Simulation summary

| Crystal | Space group | Case | Theory | Remark | Result |
|---|---|---|---|---|---|
| the aqueous equilibrium [Pt(C2H7NO)(H2O)2]²⁺ + C2H7NO ⇌ [Pt(C2H7NO)2]²⁺ + 2 H2O | - | ligand, in any protonation state: ethanolamine | ωB97M-V/SMD//B3LYP-D4 with no outer waters | this method missed its lab check; the method's mean absolute error on like measurements is 9.3 log units | log K for binding at 25 °C 16.9; standard-state reaction Gibbs free energy (25 °C) -96.2 kJ/mol |
| Ni3Al | Pm-3m | randomly placed Ni vacancies, 2.9 per 100 lattice sites, or 4% of the Ni sites, begun with parallel moments, atoms at rest, averaged over directions | LDA + Kubo-Greenwood on PBEsol geometries | the extrapolation to zero broadening is over 20% unsure; may be somewhat high, as the method gives the perfect crystal a resistivity too; spin-orbit coupling, which is left out, would probably raise it; any ferromagnetism of this host is weak, and may not be real | residual resistivity ρ_↑ of the spin channel parallel to the initial magnetic moments 45 μΩ-cm; spin-down residual resistivity (spin antiparallel to the initial moments) 50 μΩ-cm |
| F_O-doped cubic SrTiO₃ (Pm-3m) at 2.08% O-site occupancy (1.0×10^21 cm^-3) | - | periodic array of neutral dopants, at the undoped r2SCAN lattice, no spin-orbit coupling | TASK on r2SCAN geometries | the same calculation in HSE06 missed its lab check; forms that distort the whole host were lower | electron effective mass from the plasma frequency (undoped host, rigid bands, same n) 0.761 m_e; bare plasma energy for the same number of electrons in the rigid bands of the undoped host 1.38 eV |
| perovskite CaTiO3 with 1 Zn for Ti and 2 Ta for Ti in 8 formula units | - | lowest arrangement found, stress-free, space group P1, pseudocubic axes a ≤ b ≤ c, single domain at 0 K and fixed strain | DFT (LDA) | the same calculation in r2SCAN+rVV10 missed its lab check; the cell is polar, so this may be a frozen ferroelectric's response; r2SCAN+rVV10 overestimates undoped CaTiO3's permittivity | lowest eigenvalue of ε(0) 53.9; middle principal value of the diagonalised static permittivity tensor 125; largest eigenvalue of the static dielectric tensor 177 |
| initially bare Ir(100), after adsorbing 13.6 Br per nm² | - | reaction 1/2 Br2(g) → Br(surface), 1.18 nm² cell | rev-vdW-DF2//r2SCAN+rVV10 | r2SCAN+rVV10 missed its lab check; a rebuilt layer, which a real surface needn't reach | average ΔE of reaction over the coverage range from zero to the present coverage -1.16 eV; average ΔE of reaction over the coverage range from 10.2 per nm² to the present coverage -0.28 eV |
| clean (0001) surface of cobalt | - | O atom (bonded to C, and to 3 Co of the surface) of intact adsorbed butanal, coverage 1.19 per nm² | r2SCAN ΔSCF on r2SCAN+rVV10 geometries | its lab check passed, but had no case like this | EB(O 1s) (EF = 0, calibrated to one experimental line) 531.32 eV |
| reaction Ni(CH2CHCH2)* + H* → Ni* + CH3CHCH2* on Ni/Si-terminated NiSi(010) (axes b < a < c) | - | - | r2SCAN+rVV10//rev-vdW-DF2 | the same calculation in rev-vdW-DF2 missed its lab check | barrier height from the separately adsorbed reactants 1.10 eV |
| (0001) surface of α-quartz SiO₂ bearing 9.7 geminal silanols per nm² | - | band of the symmetric C-H stretch of CH3 bonded to Si (3 modes per cell) at the reacting site after the step O-H* + SiMe3(NMe2) → O-SiMe3* + HNMe2, 1.4 nm² cell | r2SCAN+rVV10 | not checked against measurements; the product may have lower forms | integrated IR absorption intensity per cell, polarised along the surface normal 2.8 km/mol |